Calculated properties

cubic Ga₃Al in #221 by rSCAN → mean density of states in a window of roughly ±0.2 eV centred on EF 0.405 states/eV per atom
Ti5VNiPd in Pmm2, +4.5% biaxial strain in the (100) plane by HSE06 → mean density of states in a window of roughly ±0.2 eV centred on EF 0.576 states/eV per atom, strain energy per atom 41.63 meV/atom, avg. in-plane stress (+ = tension) 9.327 GPa
cubic WIrTiAl in #216, constrained to the NbIrTiAl lattice by LDA (VWN) → mean density of states in a window of roughly ±0.2 eV centred on EF 1.365 states/eV per atom, Fermi-surface average of vF 2.863 10⁵ m/s, maximum local spin moment 0.000 μB
Lu4Ir2AgAuC2 in I4/mmm by MVS → mean density of states in a window of roughly ±0.2 eV centred on EF 0.238 states/eV per atom
hexagonal IrGe in #194, constrained to the IrSn lattice by LAK → mean density of states in a window of roughly ±0.2 eV centred on EF 0.476 states/eV per atom, Fermi-surface average of vF 6.513 10⁵ m/s
hexagonal Ti₄Al₃ in #191 by HSE06 → mean density of states in a window of roughly ±0.2 eV centred on EF 0.388 states/eV per atom
tetragonal Ir₂NiGa in #123 by r2SCAN → mean density of states in a window of roughly ±0.2 eV centred on EF 0.739 states/eV per atom, Fermi-surface average of vF 3.469 10⁵ m/s, polycrystalline shear modulus in the Voigt-Reuss-Hill approximation 98.14 GPa, aggregate Young's modulus Y (VRH) 263.0 GPa, elastic constant C11 462.6 GPa, elastic constant C12 117.7 GPa
hexagonal TaTe₂ in #194, constrained to the VTe₂ lattice by r²SCAN+rVV10+SOC → mean density of states in a window of roughly ±0.2 eV centred on EF 0.747 states/eV per atom
β-Sn in I41/amd, +1.5% uniaxial strain along [100] by PBEsol → mean density of states in a window of roughly ±0.2 eV centred on EF 0.470 states/eV per atom, Fermi-surface average of vF 12.79 10⁵ m/s, strain energy per atom 0.519 meV/atom, uniaxial tensile stress (negative in compression) 0.498 GPa
tetragonal Ba₂RuRhGe₂ in #115 by AM05+SOC → mean density of states in a window of roughly ±0.2 eV centred on EF 0.593 states/eV per atom
AuCuAl in P3m1 by r²SCAN+SOC → mean density of states in a window of roughly ±0.2 eV centred on EF 0.240 states/eV per atom, Fermi-surface average of vF 10.52 10⁵ m/s
orthorhombic W₂MnCr₃ in #38 by r²SCAN+rVV10 → mean density of states in a window of roughly ±0.2 eV centred on EF 0.815 states/eV per atom
cubic CaCu₄Tl in #216 by HSE06 → mean density of states in a window of roughly ±0.2 eV centred on EF 0.361 states/eV per atom, polycrystalline shear modulus in the Voigt-Reuss-Hill approximation 33.09 GPa, aggregate Young's modulus Y (VRH) 86.73 GPa, elastic constant C11 113.1 GPa, elastic constant C12 58.04 GPa, elastic constant C44 37.42 GPa
orthorhombic Hf₃TiPb₂ in #42 by r2SCAN → mean density of states in a window of roughly ±0.2 eV centred on EF 0.409 states/eV per atom
rhombohedral BaMgAu₂ in #166 by SOGGA → mean density of states in a window of roughly ±0.2 eV centred on EF 0.482 states/eV per atom, Fermi-surface average of vF 6.004 10⁵ m/s
cubic Y₃Mg in #221, constrained to the Y₃Al lattice by PBEsol → mean density of states in a window of roughly ±0.2 eV centred on EF 1.459 states/eV per atom, Fermi-surface average of vF 2.426 10⁵ m/s, orientationally averaged unscreened plasma frequency 3.486 eV, directionally averaged resistivity–mean free path product 11.46 10⁻¹⁶ Ω m²
Mn6N in P-31m, -0.8% biaxial strain in the (0001) plane by HSE06 → mean density of states in a window of roughly ±0.2 eV centred on EF 0.621 states/eV per atom, strain energy per atom 1.758 meV/atom, avg. in-plane stress (+ = tension) -3.704 GPa
monoclinic TaV₃CN in #8 by LDA (remark: doubtful: the cells may differ in a second way, such as a distortion that only some of them made, so their differences needn't come from the stated change) → mean density of states in a window of roughly ±0.2 eV centred on EF 0.558 states/eV per atom
trigonal LaZnAs in #156, constrained to the LaAuAs lattice by HSE06 → mean density of states in a window of roughly ±0.2 eV centred on EF 0.117 states/eV per atom
tetragonal NbRuCo₂ in #123 by PBEsol → mean density of states in a window of roughly ±0.2 eV centred on EF 1.026 states/eV per atom, Fermi-surface average of vF 3.323 10⁵ m/s, polycrystalline shear modulus in the Voigt-Reuss-Hill approximation 137.1 GPa, aggregate Young's modulus Y (VRH) 352.1 GPa, elastic constant C11 389.0 GPa, elastic constant C12 239.4 GPa
monoclinic In₂Al₃N₄Sb in #8 by r²SCAN-L → mean density of states in a window of roughly ±0.2 eV centred on EF 0.160 states/eV per atom
ScTe in P4/nmm by HSE06 → mean density of states in a window of roughly ±0.2 eV centred on EF 0.517 states/eV per atom, Fermi-surface average of vF 4.526 10⁵ m/s
orthorhombic Zr₃Mo in #71 by PBEsol → mean density of states in a window of roughly ±0.2 eV centred on EF 1.142 states/eV per atom, Fermi-surface average of vF 3.669 10⁵ m/s
orthorhombic ZrMo₂VSi₄ in #25 by r²SCAN+D3(BJ)+SOC → mean density of states in a window of roughly ±0.2 eV centred on EF 0.565 states/eV per atom